Simulation summary

r2SCAN run on TiTc2Si6 in Fmmm, dilute P solute finished: heat of solution of P = 0.05 eV, heat of solution of P at saturation = 1.04 eV, change of volume by one atom of P = -0.4 Å³, excess of the heat at saturation over that from the element = 0.99 eV